DFT results

PBE gives MgSiO3 [R32] (+2.4% uniaxial strain along [1-100]) a lattice constant a of 4.973 Å, a lattice constant c of 12.86 Å, a density of 3.692 g/cm³, a mean distance to the nearest neighbour of 1.851 Å, a shortest distance from Si to its first shell of neighbours of 1.805 Å and a longest distance from Si to its first shell of neighbours of 1.853 Å. When unstrained MgSiO3 (phase not stated) is measured, the density is 3.16 g/cm³.